{"formula": "Al2Zr3O", "sg": "P4132, cubic", "case": "substitutional chlorine impurity at the oxygen site, 1 in 4", "xc": "DFT-r2SCAN", "unit cell dimension a [angstrom]": 7.460, "mean dopant-site bond length (CN = 6) [angstrom]": 2.482, "volumetric strain based on volume per atom [%]": 3.807}
{"formula": "CdHgMgTe3", "sg": "P3m1, trigonal", "case": "substitutional aluminum impurity at the mercury site (site 2 of 2), 1 in 6", "xc": "DFT-r2SCAN", "unit cell dimension a [angstrom]": 4.635, "length of lattice vector c [angstrom]": 22.45, "mean dopant-site bond length (CN = 4) [angstrom]": 2.647, "volumetric strain based on volume per atom [%]": -0.164}
{"formula": "Ni2PdPtGe4", "sg": "Pm, monoclinic", "xc": "DFT-r2SCAN", "unit cell dimension a [angstrom]": 5.514, "b-axis lattice constant [angstrom]": 3.556, "length of lattice vector c [angstrom]": 6.048, "ρ_calc [g/cc]": 9.933, "average nearest-neighbour interatomic distance [angstrom]": 2.394, "β (conventional cell) [deg]": 90.19}
{"formula": "Mn3Ga4", "sg": "R-3m", "xc": "DFT-PBEsol", "unit cell dimension a [angstrom]": 4.161, "length of lattice vector c [angstrom]": 19.50}
{"formula": "SnGe2Si3N8", "sg": "R-3m, rhombohedral", "case": "substitutional phosphorus impurity at the nitrogen site (next to 1 Ge and 3 Si), 1 in 16", "xc": "DFT-r2SCAN", "unit cell dimension a [angstrom]": 5.779, "length of lattice vector c [angstrom]": 14.62, "mean dopant-site bond length (CN = 4) [angstrom]": 2.197, "volumetric strain based on volume per atom [%]": 4.989}
{"formula": "Nb10Mo", "sg": "C2/m", "xc": "DFT-r2SCAN", "unit cell dimension a [angstrom]": 13.47, "b-axis lattice constant [angstrom]": 4.644, "length of lattice vector c [angstrom]": 7.194, "ρ_calc [g/cc]": 8.715, "average nearest-neighbour interatomic distance [angstrom]": 2.801, "β (conventional cell) [deg]": 119.8}
{"formula": "PbLiRbCl6", "sg": "P312, trigonal", "xc": "DFT-HSE06", "unit cell dimension a [angstrom]": 6.671, "length of lattice vector c [angstrom]": 7.369, "ρ_calc [g/cc]": 2.995, "average nearest-neighbour interatomic distance [angstrom]": 2.629, "shortest interatomic distance d_min [angstrom]": 2.535}
{"formula": "ZrSSe", "sg": "P63mc, hexagonal", "xc": "r2SCAN+D3(BJ)", "unit cell dimension a [angstrom]": 3.733, "length of lattice vector c [angstrom]": 12.16}